Simulation summary

Calculations on the (10-10) surface of TiMoN2 in P-3m1 (9.8 Å film) with DFT (PBE) (remark: doubtful: it includes the strain energy of another functional's geometry) yield a γ_surf of 1.95 J/m2. With HSE06@PBE, we obtain for Zn3S2Se in P3m1 a theoretical maximum bandgap in the neighbourhood of the Fermi energy of 2.502 eV and a theoretical energy of the lowest unoccupied state relative to the highest occupied state of 2.502 eV. Calculations on Mo6C5 (110) in C2/m, no. 12 (4.4 Å thick film) with DFT (r2SCAN) yield a WF of 3.92 eV. With DFT (PBEsol), we obtain for C54 TiSi2 (001) in Fddd, no. 70 (4.3 Å thick film) a WF of 4.04 eV. Experimentally, TiSi2 (Fddd) has a work function of 3.95 eV. With DFT-LDA, we obtain for S at the As position in AlGaPAs in P3m1, no. 156 (substituted fraction x = 1/9) (remark: doubtful) a net spin magnetisation per cell of 0.001 μB and a maximum local spin moment of 0.000 μB. With DFT (PBEsol), we obtain for Cd at the Al position (site 1 of 4) in GaAl2N3 in P3m1, no. 156 (substituted fraction x = 1/16) (remark: doubtful) a ΔE_sub of 5.76 eV. With TPSS, we obtain for C at the N position in γ-Ge3N4 (substituted fraction x = 1/16) (remark: doubtful) a net spin magnetisation per cell of 0.499 μB and a maximum local spin moment of 0.119 μB. Calculations on Zn2PI in R3m, no. 160 with DFT (PBEsol) yield a lattice parameter a of 4.029 angstrom and a lattice constant c of 21.40 angstrom. With WC, we obtain for a two-dimensional (2D) nanosheet of Sn2Hf2Te3SSe4 (remark: doubtful) a WF of 5.69 eV. With DFT (PBE), we obtain for SnS2 (110) in I-42d, no. 122 (10.2 Å thick film) an electron affinity (EA) of 4.94 eV. When SnS2 (P-3m1) is measured, the electron affinity is 4.16 eV (single crystal, 300 K, slight surface contamination, possible band bending, XPS and IPES). Calculations on a neutral P-on-I antisite defect in CdMgPI in P3m1, no. 156 (biaxial ε∥ = -1%, (0001) plane in the ordered lattice's basis, cell size 36 atoms) with DFT (r2SCAN) (remark: doubtful: the moment doesn't fit the electron count, so bands are partly filled on this k-mesh) yield a net spin magnetisation per cell of 1 μB and a maximum local spin moment of 0.075 μB. With DFT (PBEsol), we obtain for Pt substituting for Co (site 2 of 2) in NbMoCo6 in P-6m2 (1 in 18) a density of electronic states g(E) within roughly 0.4 eV on either side of the Fermi level of 0.927 states/eV per atom, a spin polarization P close to the Fermi level of -4.41 %, a net spin magnetisation per cell of 3.863 μB and a maximum local spin moment of 0.320 μB. Calculations on a neutral Al vacancy defect in AlSc2YN4 in R3m, no. 160 (vs. pure elements, 32 atoms/cell) with DFT-LDA yield an energy of formation of 8.24 eV. Calculations on NiPt2Co in Pmmm, no. 47 with EAM (force field) yield a wavenumber of the lowest-lying optical phonon at the Brillouin zone centre (negative if imaginary) of 72.97 cm^-1. With DFT (PBE), we obtain for PdNi (10-10) in P-3m1, no. 164 (9.3 Å thick film) a WF of 5.01 eV. Calculations on Sr2CuO3 in Immm with DFT (r2SCAN) yield a density of electronic states g(E) within roughly 0.2 eV on either side of the Fermi level of 0.114 states/eV per atom. With DFT (PBE), we obtain for Ag2P2Te3S3 in Cm, no. 8 (remark: doubtful) a hole effective mass mh* harmonically averaged over directions of 1.217 mₑ. With DFT (PBEsol), we obtain for the (100) surface of rutile VO2 in P42/mnm (11.3 Å film) a net magnetic moment μ of 0.33 μB/atom. With DFT (PBEsol), we obtain for the (010) surface of Hf2NbTi2C5 in Imm2 (8.9 Å film) a γ_surf of 1.81 J/m2. With DFT (PBE), we obtain for Ga3P2As (010) in Imm2, no. 44 (17.8 Å thick film) an average nearest-neighbor distance ⟨dNN⟩ of 2.390 angstrom, a z_max − z_min of the slab's atomic positions of 16.23 angstrom and a shortest interatomic distance of 2.355 angstrom. Calculations on AlSb (110) (8.8 Å thick film) with hybrid DFT (HSE06) yield a theoretical Eg of 1.42 eV. In the lab, bulk AlSb (cubic, F-43m) shows a band gap of 1.62 eV (298 K). Calculations on a neutral Se vacancy defect (next to 3 Bi and 3 Sb) in a sheet of BiSbSe3 (35-atom simulation cell) with DFT (r2SCAN) (remark: doubtful) yield an electron affinity (EA) of 4.69 eV. Calculations on SnSi2Ge3 in Cmc2_1, no. 36 with DFT (r2SCAN) yield an average volume per atom of 23.4 Å³ per atom. Calculations on InGa2As3 in R3 with DFT-LDA yield a theoretical energy of the lowest unoccupied state relative to the highest occupied state of 0.000 eV.